Calculated properties

compound; symmetry; case; theory; IP [eV]
Hf2SnS6; P-31m, no. 162; 2D form, 2 layers; HSE06+D3; 7.25
ZrP2O6F2; P-3m1, no. 164; 2D form, 3 layers; vdW-DF2; 8.35